DFT results

MgCu2-type Zn2Zr, -1% uniaxial deformation along [001] by GGA-PBE -> electronic density of states near the Fermi level (within about 0.2 eV) 1.229 states/eV per atom
Ge5Sn (#119) by GGA-PBEsol (remark: doubtful) -> electronic density of states near the Fermi level (within about 0.2 eV) 0.047 states/eV per atom
CrB-type CaSi, 6 GPa by GGA-PBEsol -> electronic density of states near the Fermi level (within about 0.2 eV) 0.455 states/eV per atom, Drude plasma energy ħω_p averaged over directions 3.123 eV, mean ρ0 × λ over crystal directions 22.29 10⁻¹⁶ Ω m²
Ti (#191), 3 GPa by LAK (remark: doubtful: the average over energy may be far from the value at the Fermi level itself, and can even change the other way) -> electronic density of states near the Fermi level (within about 0.2 eV) 0.667 states/eV per atom
Al2CuAg (#25) by r²SCAN -> electronic density of states near the Fermi level (within about 0.2 eV) 0.223 states/eV per atom, average Fermi velocity 8.793 10⁵ m/s, Drude plasma energy ħω_p averaged over directions 6.100 eV, mean ρ0 × λ over crystal directions 14.04 10⁻¹⁶ Ω m²
CoSn (Pm-3m) by GGA-PBEsol -> electronic density of states near the Fermi level (within about 0.2 eV) 0.954 states/eV per atom, spin polarization near EF -59.08 %, maximum local spin moment 0.646 μB, Drude plasma energy ħω_p averaged over directions 4.900 eV, mean ρ0 × λ over crystal directions 9.644 10⁻¹⁶ Ω m²
TiZrC (#160) by GGA-PBEsol -> electronic density of states near the Fermi level (within about 0.2 eV) 0.528 states/eV per atom, average Fermi velocity 3.305 10⁵ m/s, Drude plasma energy ħω_p averaged over directions 3.557 eV, ab-plane unscreened plasma frequency 3.854 eV, free-carrier plasma energy in the c direction 2.872 eV, mean ρ0 × λ over crystal directions 14.93 10⁻¹⁶ Ω m²
Nb by GGA-PBEsol -> electronic density of states near the Fermi level (within about 0.2 eV) 1.478 states/eV per atom, average Fermi velocity 5.744 10⁵ m/s
W2Nb2C3 (#139) by optB88-vdW -> electronic density of states near the Fermi level (within about 0.2 eV) 0.520 states/eV per atom
NbTaGe (#156) by GGA-PBE -> electronic density of states near the Fermi level (within about 0.2 eV) 0.535 states/eV per atom, average Fermi velocity 3.952 10⁵ m/s
hcp Y (P63/mmc), at 1.5 GPa by GGA-PBEsol -> electronic density of states near the Fermi level (within about 0.2 eV) 1.915 states/eV per atom, average Fermi velocity 2.664 10⁵ m/s, Drude plasma energy ħω_p averaged over directions 4.307 eV, ab-plane unscreened plasma frequency 3.636 eV, free-carrier plasma energy in the c direction 5.404 eV, mean ρ0 × λ over crystal directions 9.288 10⁻¹⁶ Ω m²
TiWN (#31), at the lattice parameters of ZrTiN by GGA-PBE -> electronic density of states near the Fermi level (within about 0.2 eV) 0.673 states/eV per atom